Calculated properties

- a Si dangling bond (backed by three O) with added Cl near the interface of SiO2 on the polar faces of 4H-SiC, 4.6 Å into the amorphous SiO2 from interface 1, the Si face, (0001), of 4H-SiC against SiO2: HISS (remark: one site in one model; shallow levels aren't counted; a lower structure may be missing) stable charge state q for all Fermi levels in the 4H-SiC gap 0.00 e
- Si dangling bond with three C neighbors and an added F atom near the 4H-SiC(0001)/Al2O3 interface, at a depth of 0.9 Å in 4H-SiC, measured from interface 1 between its Si face (0001) and Al2O3: r2SCAN (remark: one site in one model; shallow levels aren't counted; a lower structure may be missing) stable charge state q for all Fermi levels in the 4H-SiC gap 0.00 e